| crystal | symmetry | system | theory | remark | result |
|---|---|---|---|---|---|
| low-cristobalite SiO2(101) with 4.9 single silanol groups per square nanometre | - | reaction O-Hf(NEtMe)3* + NH3 → O-Hf(NH2)(NEtMe)2* + HNEtMe (co-reactant's ligand exchange; following O-H* + Hf(NEtMe)4 → O-Hf(NEtMe)3* + HNEtMe; the grafted Hf is bonded to one O and one OH of the surface), A = 1.63 nm² per surface cell | r2SCAN+rVV10 | this method missed its lab check on barriers; a barrierless path may exist; a lower path may exist; other bonds change too | barrier height referenced to the adsorbed state 1.15 eV; transition-state energy relative to the separated reactants 0.36 eV; barrier for the back reaction of the adsorbed products 0.99 eV |
| hydroxylated monoclinic ZrO2(-111), with 4.5 bridging OH per nm² | - | O atom (in C4H10O3P; bonded to P, and to Zr of the surface) of reacted BuPO3H2 (split into C4H10O3P (on Zr) and H (on O)), coverage 0.75 per nm² | PBEsol ΔSCF on r2SCAN+rVV10 geometries | not checked against measurements; other products may be lower | core-level O 1s binding-energy shift (relative to O bonded to P in gaseous BuPO3H2) -0.78 eV |
| (OH + H)/Ge(100)-(2×1) with one pair on every dimer and all pairs oriented alike along the row | - | band of the bend of OH bonded to Ge (4 modes per cell), in-plane cell area of 1.3 nm² | r2SCAN+rVV10 | - | position of the band's lowest-lying mode in the harmonic approximation 928 cm⁻¹; ν̃_harm of the band's highest-wavenumber component 954 cm⁻¹ |
| gas-phase reaction HfI4 + Si(OCH3)(OSiH3)3 → Hf(CH3O)I3 + SiI(OSiH3)3 | - | second reactant: a molecular model of a methoxy group; surface modeled: silica | PBE0-D3(BJ)//ωB97X-D3(BJ) | not checked against measurements; the saddle lies below the separated products; another of the model's groups binds in the highest saddle, which may lie too low | enthalpy of activation at 298 K (singlet pathway, from separated reactants) -0.2 kJ mol⁻¹ |
| the aqueous reaction HCl + GeH(OH)(GeH3)2 → H2O + GeHCl(GeH3)2 | - | undissociated molecules at 1 mol/L in pure water, no explicit solvent | r2SCAN-D4/SMD//B3LYP-D4 | checked against only a few measurements | ΔrG(25 °C) -54.7 kJ mol⁻¹ |
| amorphous phase of MgAl2O4 | - | reaction Mg-O + H2O → Mg-OH + H-O of one molecule with one Mg-O bond, a single bond of length 1.97 Å selected for low TS energy, target Mg bound to 5 O, departing O bound to 1 Al plus 2 Mg at 94° and 137° from the bond | rev-vdW-DF2 on r2SCAN+rVV10 geometries | the same calculation in r2SCAN+rVV10 missed its lab check on reaction energies; a learned potential made the glass; other bonds change too; the search is unsure in glasses with a metal; the molecule falls apart with no barrier; the attacked bond doesn't fully break | reaction energy ΔE referenced to the isolated molecule and the bare glass, negative if favorable -0.23 eV |
| wurtzite beryllium oxide | #186 | Cl substituting for O, charge state +1 | r2SCAN + T-matrix | not checked against measurements; the defect's scattering is probably a little low; a weak resonance can come from the cell's size | frequency of resonant phonon scattering 7.6 THz |
| splitting of chemisorbed SiCl3F into adsorbed SiCl2F and a chlorine adatom on Si-terminated NiSi2(111) | - | - | rev-vdW-DF2 | not checked against measurements | ΔEr (each adsorbed species calculated separately) -0.92 eV |
| clean RuAl(110) surface after uptake of 4.0 I atoms/nm² | - | reaction I(g) → I(surface), surface area of 1.00 nm² per cell | rev-vdW-DF2//r2SCAN+rVV10 | r2SCAN+rVV10 missed its lab check; r2SCAN+rVV10's magnetism here may be an artefact | avg. reaction energy, zero to current coverage -3.27 eV |
| reaction cyclo[C(CH2CH3)CH2CH2CHCH]* → EtCpH* + H* on Si-terminated IrSi(011) (axes b < a < c) | - | EtCpH: 1-ethylcyclopentadiene | rev-vdW-DF2 | not checked against measurements | ΔEr (each adsorbed species calculated separately) 0.04 eV |
| amorphous Si3N4 film surface with NH2 and NH site densities of 4.3 and 4.3 nm⁻², respectively | - | reaction N-H* + Ti(NMe2)4 → N-Ti(NMe2)3* + HNMe2 (Ti(NMe2)4 = tetrakis(dimethylamido)titanium) at a full inhibitor layer of acetic acid (bound by AcOH + NH2* → C2H3O2* + NH3; 4.3 per nm²), 1.16 nm² supercell, gas pressure 10 Pa | transition-state theory on ωB97M-V//r2SCAN+rVV10 | not checked against measurements; its edge-sharing tetrahedra may be unusually reactive; one patch of a glass that a learned potential made; the slab has a lower form; with estimated vibrations | activation energy for reaction out of the adsorbed state from the Arrhenius equation at 250 °C 1.59 eV; common logarithm of the forward reaction rate coefficient (per second, from the adsorbed state) at 250 °C -5.1; log10 of the back-reaction rate constant in s⁻¹ at 250 °C 9.4; log10 γ (γ = reaction probability per collision) at 250 °C -15.5 |
| a-InGaZnO (In:Ga:Zn = 4:1:1) | - | O atom (bonded to 3 In and 1 Zn; 3.36 Å from the defect) at interstitial H (charge +1; as a hydroxyl; nearest metals In at 2.7 Å, In at 2.7 Å, In at 2.8 Å, In at 3.0 Å and In at 3.1 Å) | r²SCAN | such values missed their lab check; a learned potential made the glass; the structure isn't a minimum in HSE06; includes a lasting rearrangement of the glass | ¹⁷O quadrupolar coupling constant C_Q -1.20 MHz; EFG tensor asymmetry 0.72 |
| amorphous In-Ga-Zn oxide (In:Ga:Zn = 2:1:1) | - | Ga atom (bonded to 4 O at 1.81 to 1.89 Å), defect-free, quenched sample 6 | HSE06 on r2SCAN geometries | such values missed their lab check; a learned potential made the glass | NQCC C_Q for Ga-71 21.4 MHz |
| an isolated pair of neutral B and Rh atoms | - | lowest electronic state found, head-on collision, by centre-of-mass energy | scalar-relativistic PBE0 | not checked against measurements | distance of closest approach at 1 eV 1.261 angstrom; distance of closest approach at 3 eV 1.219 angstrom; distance of closest approach at 10 eV 1.121 angstrom; distance of closest approach at 30 eV 0.976 angstrom; distance of closest approach at 100 eV 0.781 angstrom; distance of closest approach at 300 eV 0.581 angstrom |
| gas-phase dissociation ZrF4(NMe3)⁺ (in loosely held pieces) → ZrF4⁺ + NMe3 | - | - | ωB97M-V//ωB97X-D3(BJ) | not checked against measurements | fragmentation energy at 0 K 6.33 eV |
| amorphous In-Ga-Zn oxide (In:Ga:Zn = 1:3:2) | - | O atom (bonded to 2 Ga and 1 Zn; 3.14 Å from the defect) at an O vacancy holding two H (charge 0; as two H on metals; the missing O was bonded to 2 In and 1 Ga; nearest metals In at 1.8 Å, Ga at 1.8 Å, In at 2.3 Å, Ga at 3.1 Å and Ga at 3.2 Å) | r²SCAN | not checked against measurements; a learned potential made the glass; with the core hole its sign may differ | initial-state O 1s core-level shift (CLS) from the mean O binding energy in the defect-free film 0.35 eV; defect-induced initial-state shift in the O 1s binding energy of the same atom 0.01 eV |